Simulation summary

At the DFT-PBEsol level, Co20Al3B6 (Fm-3m) shows a modulus of rigidity of 122 GPa and a Young's modulus E of 316 GPa.